With DFT (r2SCAN), we obtain for Ta3Sn (Pm-3n) (+3% uniaxial strain along [111], other dimensions held) a mean nearest-neighbour distance of 2.756 Å, a shortest Sn nearest-neighbour distance of 2.990 Å and a longest Sn–neighbour distance in the first coordination sphere of 2.994 Å.

Calculations on In2Al6As6BiSb (Cm, No. 8) (+3% shear strain between [100] and [010]) with hybrid DFT (HSE06) yield a mean nearest-neighbour distance of 2.514 Å, a shortest As nearest-neighbour distance of 2.452 Å and a longest As–neighbour distance in the first coordination sphere of 2.651 Å.

Calculations on Bi2SiN2O2 (P-3m1, No. 164) (on the lattice of Bi2CN2O2) with DFT (r2SCAN) yield a mean nearest-neighbour distance of 1.923 Å and a mean distance d_avg of the 2 nearest atoms from the Si site of 1.576 Å.

Calculations on PtCu3 (Pm-3m) (+2% biaxial strain in the (110) plane, other dimensions held) with DFT (r2SCAN) yield a mean nearest-neighbour distance of 2.606 Å, a shortest Pt nearest-neighbour distance of 2.606 Å and a longest Pt–neighbour distance in the first coordination sphere of 2.658 Å.

With DFT (r2SCAN), we obtain for Mg3CoO6 (R-3) (on the lattice of Mg3IrO6) a mean nearest-neighbour distance of 1.926 Å and a mean distance d_avg of the 6 nearest atoms from the Co site of 1.859 Å.

With DFT (PBEsol), we obtain for In3GeBi (P21/m, No. 11) (on the lattice of In3SnBi) a mean nearest-neighbour distance of 3.076 Å and a mean distance d_avg of the 12 nearest atoms from the Ge site of 3.255 Å.

Calculations on Hg2Cd5S7 (I-4m2, No. 119) (on the lattice of Hg2Zn5S7) with DFT (PBEsol) yield a mean nearest-neighbour distance of 2.381 Å and a mean distance d_avg of the 4 nearest atoms from the Cd site of 2.376 Å.

With DFT (PBEsol), we obtain for LaFeO3 (R-3c, No. 167) (spins up-down-up-down) a mean nearest-neighbour distance of 2.035 Å.

With DFT (r2SCAN), we obtain for Ni3CuAl4 (Pmmm, No. 47) (on the lattice of Pt3CuAl4) a mean nearest-neighbour distance of 2.618 Å and a mean distance d_avg of the 14 nearest atoms from the Ni site of 2.810 Å.

With DFT (PBEsol), we obtain for Cd3HfSe2Br6 (P21/c, No. 14) (on the lattice of Hg3HfSe2Br6) a mean nearest-neighbour distance of 2.575 Å and a mean distance d_avg of the 2 nearest atoms from the Cd site of 2.557 Å.

With DFT (r2SCAN), we obtain for Tl2WBr6 (Fm-3m) (-3% biaxial strain in the (111) plane, other dimensions held) a mean nearest-neighbour distance of 2.736 Å, a shortest W nearest-neighbour distance of 2.504 Å and a longest W–neighbour distance in the first coordination sphere of 2.504 Å.

Calculations on C7H5Br2NO2 (P-1, No. 2) (+2% uniaxial strain along [010], other dimensions held) with r²SCAN+D3(BJ) yield a mean nearest-neighbour distance of 1.238 Å, a shortest Br nearest-neighbour distance of 1.893 Å and a longest Br–neighbour distance in the first coordination sphere of 1.898 Å.

With r²SCAN+D3(BJ), we obtain for WTi2S2Te4 (P3m1, No. 156) (on the lattice of WMo2S2Te4) a mean nearest-neighbour distance of 2.638 Å and a mean distance d_avg of the 6 nearest atoms from the Ti site of 2.728 Å.

With DFT (r2SCAN), we obtain for HfRh (Pmma) (on the lattice of NbRh) a mean nearest-neighbour distance of 2.707 Å and a mean distance d_avg of the 12 nearest atoms from the Hf site of 2.834 Å.

With DFT (r2SCAN), we obtain for BaIrSiO6 (P312) (+6.75% shear strain between [0001] and [11-20]) a mean nearest-neighbour distance of 1.899 Å, a shortest Ba nearest-neighbour distance of 2.607 Å and a longest Ba–neighbour distance in the first coordination sphere of 2.800 Å.

Calculations on HfV2N3 (P21/m) (on the lattice of HfTi2N3) with DFT (PBEsol) yield a mean nearest-neighbour distance of 2.047 Å and a mean distance d_avg of the 6 nearest atoms from the V site of 2.143 Å.

Calculations on a sheet of WMo2S6 (+1.5% biaxial strain in its plane) with hybrid DFT (HSE06) yield a mean nearest-neighbour distance of 2.401 Å, a z_max − z_min of the atomic positions of 3.070 Å, a shortest Mo nearest-neighbour distance of 2.404 Å and a longest Mo–neighbour distance in the first coordination sphere of 2.404 Å.

With r²SCAN+D3(BJ), we obtain for HfZrSnS6 (R-3, No. 148) (on the lattice of HfZrSnSe6) a mean nearest-neighbour distance of 2.588 Å and a mean distance d_avg of the 3 nearest atoms from the S site of 2.594 Å.

Calculations on MgMnW2O8 (P2, No. 3) (spins 120° spiral) with DFT (PBEsol) yield a mean nearest-neighbour distance of 1.883 Å.

Calculations on InGa6N4As3 (R3m, No. 160) (+1% biaxial strain in the (0001) plane, other dimensions held) with DFT (r2SCAN) yield a mean nearest-neighbour distance of 2.078 Å, a shortest As nearest-neighbour distance of 2.339 Å and a longest As–neighbour distance in the first coordination sphere of 2.638 Å.

Calculations on LiTaO3 (R-3c, No. 167) (+2.25% shear strain between [0001] and [1-100]) with hybrid DFT (HSE06) yield a mean nearest-neighbour distance of 1.967 Å, a shortest O nearest-neighbour distance of 1.964 Å and a longest O–neighbour distance in the first coordination sphere of 1.990 Å.

With DFT (r2SCAN), we obtain for Ba2CdS3 (Pnma, No. 62) (+1.8% shear strain between [100] and [001]) a mean nearest-neighbour distance of 2.757 Å, a shortest Cd nearest-neighbour distance of 2.528 Å and a longest Cd–neighbour distance in the first coordination sphere of 2.580 Å.

With DFT (PBEsol), we obtain for LiLu2FeO6 (R-3) (spins up-up-down) a mean nearest-neighbour distance of 1.918 Å.

With r²SCAN+rVV10, we obtain for TaCoSe5 (Cmcm, No. 63) (on the lattice of TaCoTe5) (remark: doubtful: the cells may be in different spin or electronic states, so their differences needn't come from the stated change) a mean nearest-neighbour distance of 2.522 Å and a mean first-shell distance at the Se site of 2.507 Å.